First-principles data

[B3LYP-D4/C-PCM with no outer waters] [Ce(C₆H₅O₇)(H₂O)₅]⁺ in aqueous solution, dodecahedral, singlet, ligand bound by 1 alcohol O and 2 carboxyl O, protonated at carboxyl O; ligand, in any protonation state: citrate: Ce–ligand alcohol O bond length = 2.096 Å, shortest Ce–O(carboxyl) bond length = 2.275 Å, greatest interatomic distance between cerium and a carboxyl oxygen bonded to it = 2.391 Å, shortest Ce–OH2 bond length = 2.502 Å, max. cerium–water bond length r(Ce–O_w) = 2.560 Å